(101) face of alpha-cristobalite SiO2 carrying 4.9 hydroxyls per square nanometre as single silanols, C atom (in C12H16HfN; bonded to 3 H and C; one of 2 alike) of the adsorbed product of the step O-Hf(MeCp)2(OMe)* + NH3 → O-Hf(MeCp)2(NH2)* + MeOH (earlier: Hf(MeCp)2Me(OMe) binds at O-H and loses Me as CH4), θ = 0.61 nm⁻² by r2SCAN ΔSCF on r2SCAN+rVV10 geometries (remark: its lab check passed, but had no case like this; the product may have lower forms) → core-level C 1s binding energy (from the vacuum level of the adsorbate-free surface, calibrated to one measured line) 290.80 eV